Calculated properties

- B2 RuV: DFT (PBEsol) density of states within about 0.2 eV of the Fermi level 1.531 states/eV per atom, mean Fermi velocity 3.142 10⁵ m/s, shear modulus (Hill average) 89.72 GPa, Young's modulus (Hill average) 242.9 GPa, elastic constant C11 364.9 GPa, elastic constant C12 231.8 GPa